Calculated properties

Crystal & Method & Remark & Result \\
\hline
As–Sb–Te–Se glass (17 at.% As, 27 at.% Sb, 50 at.% Te and 6 at.% Se) & r²SCAN+rVV10 & a learned potential made the glass & mean Born charge (As) 0.47 e; mean Born charge (Sb) 3.49 e; mean Born charge (Se) -2.60 e; mean Born charge (Te) -1.71 e \\
Zn0.7Zr0.22In0.08Ox glass & r²SCAN+rVV10 & a learned potential made the glass & mean Born charge (In) 3.25 e; mean Born charge (O) -2.26 e; mean Born charge (Zn) 2.12 e; mean Born charge (Zr) 4.99 e \\
Si0.54La0.4Zr0.06Ox glass & r²SCAN+rVV10 & a learned potential made the glass & mean Born charge (La) 4.01 e; mean Born charge (O) -2.02 e; mean Born charge (Si) 3.24 e; mean Born charge (Zr) 4.64 e \\
Sb–Se glass (45 at.% Sb and 55 at.% Se) & r²SCAN+rVV10 & a learned potential made the glass & mean Born charge (Sb) 2.73 e; mean Born charge (Se) -2.24 e \\
Hf-Al-Zr-O-N glass (cation ratio Hf:Al:Zr = 49:29:22, N/(N+O) = 0.45) & r²SCAN+rVV10 & a learned potential made the glass & mean Born charge (Al) 2.85 e; mean Born charge (Hf) 4.72 e; mean Born charge (N) -3.10 e; mean Born charge (O) -2.54 e; mean Born charge (Zr) 4.91 e \\
Hf-Al-O-N glass (cation ratio Hf:Al = 73:27, N/(N+O) = 0.17) & r²SCAN+rVV10 & a learned potential made the glass & mean Born charge (Al) 3.00 e; mean Born charge (Hf) 4.87 e; mean Born charge (N) -3.00 e; mean Born charge (O) -2.45 e \\
amorphous Al61Mg17Ge14Si8 oxide & r²SCAN+rVV10 & a learned potential made the glass & mean Born charge (Al) 2.75 e; mean Born charge (Ge) 3.23 e; mean Born charge (Mg) 2.07 e; mean Born charge (O) -1.80 e; mean Born charge (Si) 3.22 e \\
amorphous Si47B25Zn16La12 oxide & r²SCAN+rVV10 & a learned potential made the glass & mean Born charge (B) 2.22 e; mean Born charge (La) 3.88 e; mean Born charge (O) -1.73 e; mean Born charge (Si) 3.23 e; mean Born charge (Zn) 2.00 e \\